| Crystal | Space group | System | Theory | Calculated electronic band gap [eV] | measured |
|---|---|---|---|---|---|
| Sn2SSe3 | P3m1 | - | PBE+D3(BJ) | 0.53 | - |
| magnesium bismuthide | No. 164 | in the Mg₃Sb₂ lattice | r2SCAN meta-GGA | 0.32 | Mg3Bi2 (amorphous): optical gap 0.42 eV (film, annealed at 200 K, 40.4 at.% Bi, optical absorption) |